When CePtAl2 (Cmcm) is calculated with DFT-r2SCAN, the formation energy is -0.97 eV per atom.
We ran r2SCAN+rVV10 on Ba2NiBiN (P4/mmm) and found that its quadrupole coupling size (Ni) is 1.54 MHz, its highest NQR line (Ni) is 0.768 MHz, its field gradient Vzz (Bi) is 84.1 ×10²¹ V/m², its field gradient's asymmetry (Bi) is 0.00, its quadrupole coupling size (Bi) is 858 MHz and its highest NQR line (Bi) is 143 MHz.
We ran r2SCAN+rVV10 on BaCaInN (Cmcm) and found that its elastic constant (C11) is 67.8 GPa, its elastic constant (C12) is 19.5 GPa, its elastic constant (C13) is 22.0 GPa, its elastic constant (C22) is 47.6 GPa, its elastic constant (C23) is 36.0 GPa and its elastic constant (C33) is 89.4 GPa.
We ran r2SCAN+U on YCrSnO6 (Cc) and found that its elastic constant (C11) is 275 GPa, its elastic constant (C12) is 134 GPa, its elastic constant (C13) is 97.7 GPa, its elastic constant (C22) is 292 GPa, its elastic constant (C23) is 104 GPa and its elastic constant (C33) is 171 GPa.